Simulation summary

With DFT (PBEsol), we obtain for Ni2SnSb (R-3m) a formation energy from the elements of 0.02 eV atom⁻¹.
With GW (G0W0@HSE06), we obtain for Cu$_{2}$CdGeS$_{2}$Te$_{2}$ (Fmm2, No. 42) a theoretical band gap E$_{g}$ of 0.77 eV.